Simulation summary

Within r2SCAN, a neutral Si-on-Ge antisite (site 6 of 7) in Ge7Si (space group Pm) (32-atom cell, Si-rich) is found to have a formation energy of 0.04 eV.
Within r2SCAN+D3(BJ), a neutral selenium-site vacancy in Ta3WS6Se2 (space group Imm2, no. 44) (24-site supercell, all Δμ = 0 relative to the elemental phases) is found to have a formation energy of 2.25 eV.
A neutral In vacancy in BaIn4Ga3 (space group P4/mmm) (32-atom cell, from the pure elements) was studied in PBEsol (remark: doubtful), where its formation energy equals 0.61 eV.
Neutral helium at an interstitial site in Ag2AlAsS4 (space group P1, no. 1) (32-site supercell, all Δμ = 0 relative to the elemental phases) was studied in PBEsol, where its formation energy equals 0.64 eV.
A neutral O vacancy in Sc3CuO (space group Cmcm) (30-atom cell, from the pure elements) was studied in r2SCAN, where its formation energy equals 6.77 eV.
A neutral tungsten-on-niobium antisite defect (site 3 of 3) in a sheet of Nb3WSe8 (36-site supercell, all Δμ = 0 relative to the elemental phases) was studied in rev-vdW-DF2 (remark: doubtful: it includes the strain energy of another functional's geometry), where its formation energy equals 1.02 eV.
A neutral palladium-site vacancy in CaYRhPd (space group F-43m, no. 216) (32-site supercell, all Δμ = 0 relative to the elemental phases) was studied in vdW-DF2 (remark: doubtful: it includes the strain energy of another functional's geometry), where its formation energy equals 1.37 eV.
A neutral Si-on-Ge antisite (site 2 of 2) in SnSi4C3Ge2 (space group P3m1) (30-atom cell, from the pure elements) was studied in rev-vdW-DF2 (remark: doubtful: it includes the strain energy of another functional's geometry), where its formation energy equals -0.41 eV.